DFT results

crystal, symmetry, system, theory, calculated smallest direct gap [eV]
monoclinic Ag2ZnSiO4, No. 7, +0.8% biaxial strain in the (001) plane, DFT-PBEsol, 0.605